## HfS3TeZr [P3m1], neutral vacant S site (Va_{S}) (site 1 of 3), 24-atom cell, chemical potentials of the pure elements
PBE+D3(BJ) results
formation enthalpy: 4.46 eV

## CoNi2Si6 [Immm], (001) surface, 22.7 Å film
DFT-PBE results
remark: doubtful: it includes the strain energy of another functional's geometry
surface energy γ: 1.29 J/m²

## tin diselenide [Fd-3m]
HSE06@PBE results
computed minimum direct energy gap: 1.137 eV
experimental value: SnSe2 (phase not stated): smallest direct gap 1.97 eV (single crystal, 77 K, allowed direct transitions, n-type, optical absorption)

## MoW(110) surface [Cmme], 5.1 Å thick
DFT (LDA) results
work function: 4.65 eV